Computed values

Within DFT-PBE, Na2TaNbO6 (R3) (remark: doubtful: it includes the strain energy of another functional's geometry) is found to have a mixing energy relative to NaNbO3 and NaTaO3 in the R3c structure of 3.568 meV atom⁻¹.